Calculated properties

Crystal; Space group; System; Method; Remark; IP [eV]
YLaAsSb(11-20) slab; R3m; 4.3 Å film; HSE; -; 4.5
ordered Cd0.75Zn0.25S(11-20) slab; R3m; 10.1 Å film; r²SCAN; -; 6.2
AlGa4N3P2(100) slab; C2; 3.8 Å film; HISS; -; 5.2
PbSbO2I; -; (110) film, about 11 Å thick (on the ordered crystal's own axes), with Cl for the outermost I; r²SCAN; -; 5.9
HgK2Te2(110) slab; C2/m; 14.6 Å film; MS-PBEl; -; 3.4
Sc2YLaO6(010) slab; Pmn2_1; 11.5 Å film; HSE; -; 6.5
BiLaO4(001) slab; C2/c; 4.1 Å film; LDA; -; 6.1
MgSbSe2Br(110) slab; C2/m; 11.3 Å film; LDA; -; 5.9
SnMn2F6(11-20) slab; P-31m; 8.3 Å film; r²SCAN+rVV10; -; 5.4
ZrMgN2(101) slab; I4_1/amd; 16.0 Å film; GGA-PBEsol; -; 4.2
Pb4SnS4Se; Cm; (010) surface, 6.3 Å film; r²SCAN; -; 4.3
LiBC(11-20) slab; P6_3/mmc; 6.9 Å film; HSE06@PBE; -; 4.8
Ge2Si3; C2/c; (100) surface, 8.7 Å film, hydrogen-capped; LAK; -; 5.2
InKTe2(100) slab; I4/mcm; 17.1 Å film; r²SCAN; -; 5.6
LuAgTe2; P-421m; (001) surface, 9.2 Å film; AM05; -; 5.2
NiAs-type MgTe(11-20) slab; -; 8.4 Å film; GGA-PBEsol; -; 5.8
Fe4HfGe6(001) slab; I-42m; 8.6 Å film; HISS; -; 5.3
Ag2Ga2SSe3; C2; (100) surface, 5.4 Å film; HISS; -; 7.0
Cd3Mg2Se2Te3(100) slab; I-4m2; 4.5 Å film; optPBE-vdW; -; 5.8
scheelite-type TcCsO4(100) slab; I4_1/a; 9.0 Å film; HSE12s; -; 8.7
Ga6P5As; P31m; (10-10) surface, 5.8 Å film; SOGGA; -; 5.5
HfTeH2(11-20) slab; R3m; 7.1 Å film; LAK; -; 5.1
PH4Br; P4/nmm; sheet, 3 layers; r²SCAN+D3(BJ); -; 7.4
ZnBeSe2; -; (010) film, about 8 Å thick ({110} on the underlying cubic axes); LDA+SOC; -; 5.8
BeSr3N2O(110) slab; P4/mmm; 5.3 Å film; GGA-PBEsol; -; 2.7
Zn2BeSe2Te(11-20) slab; P3m1; 4.0 Å film; r²SCAN; -; 6.0
SnGe4Se4Te(11-20) slab; R3m; 6.0 Å film; HISS; -; 5.4
HgPdTl2Cl6(100) slab; C2/m; 10.3 Å film; HLE17; -; 7.6
Mo2SeTe3; Cm; sheet, 1 layer; LDA; doubtful; 5.4
Cd2Sr3P4(010) slab; C2/m; 8.6 Å film; LDA; -; 3.0
Cu2SrSe2(10-11) slab; P-3m1; 9.5 Å film; HISS+SOC; -; 4.5
CdO; -; (10-10) film, about 13 Å thick; HSE; -; 6.4